Calculated properties

CoRhNb2 (P4/mmm), (110) slab, 4.0 Å thick by PET-OMat-S (machine-learned potential) → surface energy 2.2 J/m²
ZnMn2O6 (P-31m), (10-11) slab, 11.9 Å thick by HSE06 (remark: doubtful) → calculated band gap 0.3 eV